Calculated properties

Zn$_2$Rh$_2$CoFeTa$_2$ (P-4m2, no. 115)
functional: r2SCAN
real part ε$_1$ of the complex permittivity for 633 nm light: 14
imaginary part of the dielectric constant at a wavelength of 633 nm: 23

Pd$_4$La$_2$Ge$_3$Sb (P-4m2, no. 115)
functional: r2SCAN
real part ε$_1$ of the complex permittivity for 633 nm light: -1.7
imaginary part of the dielectric constant at a wavelength of 633 nm: 13

GeSiSe$_3$ (P-31m, no. 162)
functional: r²SCAN+rVV10
real part ε$_1$ of the complex permittivity for 633 nm light: 11
imaginary part of the dielectric constant at a wavelength of 633 nm: 5.9

Ti2MoSi (P4/mmm)
functional: r2SCAN
real part ε$_1$ of the complex permittivity for 633 nm light: 9.1
imaginary part of the dielectric constant at a wavelength of 633 nm: 31